Simulation summary

We ran PBE0-D3(BJ)/SMD//B3LYP-D4 with 12 explicit outer waters on the reaction of [Ta(O2)2(OH)2(H2O)]⁻ with H2O2 in water to give [Ta(O2)3(H2O)2]⁻ and H2O (ligand, in any protonation state: peroxide) (remark: not checked against measurements, and ωB97M-V/SMD's mean absolute error on binding constants is 1.8 log units) and found that its log K at 25 °C is 4.1.
When the reaction of [TaF2(OH)4]⁻ with HF in water to give [TaOF3(OH)(H2O)]⁻ and H2O is calculated with ωB97M-V/SMD//B3LYP-D4 with 12 explicit outer waters plus a DLPNO-CCSD(T) correction found without them (remark: not checked against measurements, and ωB97M-V/SMD's mean absolute error on binding constants is 1.8 log units), the log K at 25 °C is 12.5.
We ran r2SCAN-D4/SMD//B3LYP-D4 with 12 explicit outer waters on the aqueous-phase complexation reaction Ta(SO4)(OH)3(H2O)2 + HSO4⁻ + H⁺ ⇌ Ta(SO4)2(OH)(H2O)3 + H2O (ligand, in any protonation state: sulfate) (remark: not checked against measurements, and ωB97M-V/SMD's mean absolute error on binding constants is 1.8 log units) and found that its log K at 25 °C is -5.6.
When the reaction of [TaO(OH)4(H2O)]⁻ with H4SiO4 in water to give [TaO(H3SiO4)(OH)3(H2O)]⁻ and H2O (ligand, in any protonation state: silicate) is calculated with ωB97M-V/SMD//B3LYP-D4 with 12 explicit outer waters plus a DLPNO-CCSD(T) correction found without them (remark: not checked against measurements, and ωB97M-V/SMD's mean absolute error on binding constants is 1.8 log units), the log K at 25 °C is 4.2.
We ran ωB97M-V/SMD//B3LYP-D4 with no outer waters and a literature proton hydration energy on the aqueous equilibrium [CrO3Cl]⁻ + Cl⁻ + H⁺ ⇌ [CrO2Cl2(OH)]⁻ (remark: not checked against measurements, and ωB97M-V/SMD's mean absolute error on binding constants is 8.1 log units) and found that its log K at 25 °C is -10.2 and its standard molar Gibbs energy of reaction at 25 °C is 58.0 kJ/mol.
We ran r2SCAN-D4/SMD//B3LYP-D4 with 12 explicit outer waters on the aqueous equilibrium [Ti(OH)4(H2O)2] + C5H9NO2 ⇌ [Ti(C5H8NO2)(OH)3(H2O)] + 2 H2O (ligand, in any protonation state: L-prolinate) (remark: not checked against measurements, and ωB97M-V/SMD's mean absolute error on binding constants is 1.8 log units) and found that its log K at 25 °C is 5.3.
When [MoO2(OH)2(H2O)](aq) + C2H4O2 ⇌ [MoO2(C2H3O2)(OH)(H2O)2](aq) (ligand, in any protonation state: acetate) is calculated with r2SCAN-D4/SMD//B3LYP-D4 with 12 explicit outer waters (remark: not checked against measurements, and ωB97M-V/SMD's mean absolute error on binding constants is 1.8 log units), the log K at 25 °C is 3.6.
We ran ωB97M-V/C-PCM//B3LYP-D4 with no outer waters and a literature proton hydration energy on the aqueous-phase complexation reaction Ti(OH)4(H2O)2 + HSO4⁻ + H⁺ ⇌ TiO(SO4)(H2O)4 + H2O (ligand, in any protonation state: sulfate) (remark: not checked against measurements, and ωB97M-V/SMD's mean absolute error on binding constants is 8.1 log units) and found that its log K at 25 °C is 4.8.
We ran ωB97M-V/SMD//B3LYP-D4 with 12 explicit outer waters plus a DLPNO-CCSD(T) correction found without them on the aqueous ligand substitution [MoO2(OH)2(H2O)] + C2H5NO2 → [MoO2(C2H4NO2)(OH)(H2O)] + H2O (ligand, in any protonation state: glycinate) (remark: not checked against measurements, and ωB97M-V/SMD's mean absolute error on binding constants is 1.8 log units) and found that its log K at 25 °C is 4.0.
When the aqueous equilibrium [MoO2(OH)2(H2O)] + C4H6O5 ⇌ [MoO2(C4H4O5)(H2O)2] + H2O (ligand, in any protonation state: L-malate) is calculated with LC-ωPBE-D3(BJ)/SMD//B3LYP-D4 with no outer waters (remark: not checked against measurements, and ωB97M-V/SMD's mean absolute error on binding constants is 8.1 log units), the log K at 25 °C is 1.9.
We ran LC-ωPBE-D3(BJ)/SMD//B3LYP-D4 with no outer waters on the aqueous equilibrium [SbF3(OH)]⁻ + HF ⇌ [SbF4(H2O)]⁻ (remark: not checked against measurements, and ωB97M-V/SMD's mean absolute error on binding constants is 8.1 log units) and found that its log K at 25 °C is 3.1.
We ran ωB97M-V/SMD//B3LYP-D4 with 12 explicit outer waters on the aqueous equilibrium [Hf(OH)4(H2O)2] + HNO2 ⇌ [Hf(NO2)(OH)3(H2O)3] (ligand, in any protonation state: nitrite) (remark: not checked against measurements, and ωB97M-V/SMD's mean absolute error on binding constants is 1.8 log units) and found that its log K at 25 °C is 2.2 and its standard molar Gibbs energy of reaction at 25 °C is -12.6 kJ/mol.
When the exchange equilibrium [PtCl(OH)5]^2- + Cl^- + H^+ <=> [PtCl2(OH)4]^2- + H2O in aqueous medium is calculated with PBE0-D3(BJ)/SMD//B3LYP-D4 with 12 explicit outer waters (remark: not checked against measurements, and ωB97M-V/SMD's mean absolute error on binding constants is 1.8 log units), the log K at 25 °C is 4.5.
We ran PBE0-D3(BJ)/SMD//B3LYP-D4 with no outer waters on the aqueous equilibrium [Zr(OH)4(H2O)2] + C3H4O4 ⇌ [Zr(C3H2O4)(OH)2(H2O)3] + H2O (ligand, in any protonation state: malonate) (remark: not checked against measurements, and ωB97M-V/SMD's mean absolute error on binding constants is 8.1 log units) and found that its log K at 25 °C is 8.8.
When the aqueous equilibrium [Si(OH)4] + C2H6O2 ⇌ [Si(C2H5O2)(OH)3] + H2O (ligand, in any protonation state: ethylene glycol) is calculated with ωB97M-V/C-PCM//B3LYP-D4 with no outer waters (remark: not checked against measurements, and ωB97M-V/SMD's mean absolute error on binding constants is 8.1 log units), the log K at 25 °C is -1.4.
When the aqueous conversion of [TaO(OH)3(H2O)2] and C6H5NO2 into [TaO(C6H4NO2)(OH)2(H2O)] with elimination of 2 H2O (ligand, in any protonation state: picolinate) is calculated with ωB97M-V/SMD//B3LYP-D4 with no outer waters (remark: not checked against measurements, and ωB97M-V/SMD's mean absolute error on binding constants is 8.1 log units), the log K at 25 °C is 8.1 and the standard molar Gibbs energy of reaction at 25 °C is -46.5 kJ/mol.